Computed values

the gas-phase dissociation MoHF5 → MoHF4 + F
functional: CCSD(T)//ωB97X-D3(BJ)
remark: not checked against measurements; some of this molecule's thresholds have a large triples correction
bond dissociation energy at 0 K: 3.37 eV

bare α-Al2O3(0001), surface Al atom (bonded to 3 O, and to O of the adsorbate; 0.3 Å above the adsorbate-free surface's top heavy atom) beside intact adsorbed Si(OEt)4, coverage 0.73 per nm²
functional: r2SCAN+rVV10
bond distance R(Al–O): 1.72 Å
Al–O(ads) bond length: 1.91 Å

V_O in amorphous In-Ga-Zn-O (In:Ga:Zn = 4:1:1 at. ratio), 174-atom model no. 3
functional: HSE06 + transition-state theory with r2SCAN prefactors
remark: a learned potential made the glass; not checked against measurements
defect diffusivity at 100 °C in charge state +2, as log10(D in cm²/s): -15.9
defect diffusivity at 200 °C in charge state +2, as log10(D in cm²/s): -13.0
defect diffusivity at 300 °C in charge state +2, as log10(D in cm²/s): -11.1
defect diffusivity at 400 °C in charge state +2, as log10(D in cm²/s): -9.9

a shorted capacitor of polar (Pca21) Hf0.5Zr0.5O2 (001) between W(110) electrodes, 8 cation planes thick, ordered alloy, bcc W strained to fit the film, abrupt single-domain model, polarization counted from cubic fluorite, with 1 O removed for each outermost cation at its top interface, at the top electrode
functional: r2SCAN+rVV10
remark: this method missed its lab check; includes any change in the interface's bonding
n-type SBH difference between polarization states (away from minus toward the electrode): 1.04 eV
electron barrier change ΔΦn upon switching, scaled to the thick-film limit (polarization away from the electrode minus toward it): 1.10 eV
eff. screening length: 0.089 Å